Formula  Symmetry  Theory  Result
Mg₅NiPt₆  Immm  DFT-r2SCAN  mean Bader charge (Mg) 1.62 e; mean Bader charge (Ni) 0.28 e; mean Bader charge (Pt) -1.40 e
V₂MnAl  Immm  DFT-r2SCAN  absorption of a small sphere in water (400 to 700 nm) 10 μm²/μm³; absorption of a small sphere in water (700 to 1350 nm) 4.0 μm²/μm³
VWAl  P3m1  DFT-r2SCAN  formation energy -0.18 eV per atom
BaY₂AgAu₂In₃  Amm2  DFT-r2SCAN  states at the Fermi level per eV per atom of its element (Ba 5d) 0.46; states at the Fermi level per eV per atom of its element (Y 4d) 0.66; states at the Fermi level per eV per atom of its element (Ag 4d) 0.041; states at the Fermi level per eV per atom of its element (Au 5d) 0.055; states at the Fermi level per eV per atom of its element (In 5s) 0.033; states at the Fermi level per eV per atom of its element (In 5p) 0.42